Calculated properties

| Formula | Symmetry | Theory | Result |
|---|---|---|---|
| Sc4Cu2ZnGa | R-3m, rhombohedral | DFT (r2SCAN) | 3d-projected local density of states at the Fermi level per eV per scandium atom 0.83; 3d-projected local density of states at the Fermi level per eV per copper atom 0.15; 3d-projected local density of states at the Fermi level per eV per zinc atom 0.014; 4s-projected local density of states at the Fermi level per eV per gallium atom 0.013; 4p-projected local density of states at the Fermi level per eV per gallium atom 0.43 |
| Ta2V3B6 | Cmmm, orthorhombic | DFT (r2SCAN) | 5d-projected local density of states at the Fermi level per eV per tantalum atom 0.32; 3d-projected local density of states at the Fermi level per eV per vanadium atom 0.85; 2p-projected local density of states at the Fermi level per eV per boron atom 0.053 |
| Y2Ru3Ge5 | Ibam, orthorhombic | DFT (r2SCAN) | 4d-projected local density of states at the Fermi level per eV per yttrium atom 0.13; 4d-projected local density of states at the Fermi level per eV per ruthenium atom 0.21; 4s-projected local density of states at the Fermi level per eV per germanium atom 0.010; 4p-projected local density of states at the Fermi level per eV per germanium atom 0.087 |
| delafossite PdCrO2 | - | r2SCAN+U | 4d-projected local density of states at the Fermi level per eV per palladium atom 0.33; 3d-projected local density of states at the Fermi level per eV per chromium atom 0.022; 2p-projected local density of states at the Fermi level per eV per oxygen atom 0.033 |
| Ba3Rh2Zn4 | C2/m | DFT (r2SCAN) | 5d-projected local density of states at the Fermi level per eV per barium atom 0.75; 4d-projected local density of states at the Fermi level per eV per rhodium atom 0.41; 3d-projected local density of states at the Fermi level per eV per zinc atom 0.008 |
| Ba2Ag3Zn2 | Cmcm, orthorhombic | DFT (r2SCAN) | 5d-projected local density of states at the Fermi level per eV per barium atom 0.86; 4d-projected local density of states at the Fermi level per eV per silver atom 0.029; 3d-projected local density of states at the Fermi level per eV per zinc atom 0.005 |
| Sb16S3 | R-3m, rhombohedral | r2SCAN+rVV10 | 5s-projected local density of states at the Fermi level per eV per antimony atom 0.016; 5p-projected local density of states at the Fermi level per eV per antimony atom 0.097; 3p-projected local density of states at the Fermi level per eV per sulfur atom 0.046 |
| Y9In3N2 | P-3m1, trigonal | DFT (r2SCAN) | 4d-projected local density of states at the Fermi level per eV per yttrium atom 0.86; 5s-projected local density of states at the Fermi level per eV per indium atom 0.004; 5p-projected local density of states at the Fermi level per eV per indium atom 0.14; 2p-projected local density of states at the Fermi level per eV per nitrogen atom 0.075 |
| Fe3Ni6Al | P2_1/m, monoclinic | DFT (r2SCAN) | 3d-projected local density of states at the Fermi level per eV per iron atom 0.58; 3d-projected local density of states at the Fermi level per eV per nickel atom 0.50; 3p-projected local density of states at the Fermi level per eV per aluminum atom 0.21 |
| Sr2RhPd3Ge4 | P-4m2 | DFT (r2SCAN) | 4d-projected local density of states at the Fermi level per eV per strontium atom 0.42; 4d-projected local density of states at the Fermi level per eV per rhodium atom 0.99; 4d-projected local density of states at the Fermi level per eV per palladium atom 0.33; 4s-projected local density of states at the Fermi level per eV per germanium atom 0.046; 4p-projected local density of states at the Fermi level per eV per germanium atom 0.52 |
| Cu2BeGeSe4 | I-42m, tetragonal | DFT (r2SCAN) | 3d-projected local density of states at the Fermi level per eV per copper atom 0.022; 4s-projected local density of states at the Fermi level per eV per germanium atom 0.009; 4p-projected local density of states at the Fermi level per eV per germanium atom 0.001; 4p-projected local density of states at the Fermi level per eV per selenium atom 0.018 |
| Zn4Ga3 | Immm, orthorhombic | DFT (r2SCAN) | 3d-projected local density of states at the Fermi level per eV per zinc atom 0.011; 4s-projected local density of states at the Fermi level per eV per gallium atom 0.12; 4p-projected local density of states at the Fermi level per eV per gallium atom 0.32 |